KTlH2F4 (I422) / r2SCAN / lowest optical phonon at the zone centre (negative if imaginary) 57.05 cm⁻¹ / mean electronic relative permittivity 2.388 / long-wavelength refractive index (mean over directions) 1.545 / birefringence (extraordinary less ordinary index) -0.001
iridium tin sulfide IrSnS (P2$_1$/c, #14) / r2SCAN / mean distance from the S site to its 4 nearest neighbours 2.438 Å
intermetallic AuCu$_4$Pd (F$\bar{4}$3m, #216) / r2SCAN / formation energy -0.03 eV per atom
potassium thorium antimonide K$_2$ThSb$_2$ (P$\bar{3}$m1, #164) / PBEsol / electron effective mass 0.56 electron masses
intermetallic Nb$_4$Mo$_3$Pt (Pmmm, #47), under biaxial strain of +4.5% in the (001) plane / HSE06 (remark: without LO-TO splitting) / highest zone-center phonon 256 cm⁻¹
BeHg$_2$STe$_2$ (P6$_3$mc, #186) / r2SCAN0 / calculated smallest direct gap 0.702 eV
strontium yttrium silver selenide SrYAgSe$_3$ (Cmcm, #63) / PBEsol / hole mass (harmonic mean over directions) 0.363 m_e / shear modulus (Hill average) 15.62 GPa / Young's modulus (Hill average) 42.47 GPa / Poisson's ratio (Hill average) 0.360 / longitudinal speed of sound in a polycrystal 3.487 km/s / transverse speed of sound in a polycrystal 1.633 km/s
ReFePt (P3m1) / WC (remark: not the ground state) / density of states within about 0.2 eV of the Fermi level 1.115 states/eV per atom / mean Fermi velocity 3.459 10⁵ m/s / spin polarisation near the Fermi level -1.98 % / largest spin moment on one atom 1.513 μB